Computed values

| Crystal | Symmetry | System | Functional | D(E) averaged from about 0.4 eV below to about 0.4 eV above EF [states/eV per atom] |
|---|---|---|---|---|
| Ta4V3 | P6/mmm | neutral V vacancy, 28-atom cell | DFT (PBEsol) | 1.052 |